First-principles data

When acetylacetone (enol) adsorbed on methylated amorphous SiO2 (a model of SiOCH), with 2.8 Si-CH3 and 1.4 OH per nm² (1.45 nm² cell) is calculated with transition-state theory on HSE06-D3(BJ)//r2SCAN+rVV10 (remark: not checked against measurements; one patch of a glass that a learned potential made; the slab may have a lower form), the E_a(molecular desorption, 250 °C) in the Arrhenius rate law is 0.78 eV, the log10 of the rate constant for non-dissociative desorption in s⁻¹ at 150 °C is 8.2, the log10 of the rate constant for non-dissociative desorption in s⁻¹ at 250 °C is 10.0, the log10 of the rate constant for non-dissociative desorption in s⁻¹ at 350 °C is 11.2 and the log10 of the rate constant for non-dissociative desorption in s⁻¹ at 450 °C is 12.0.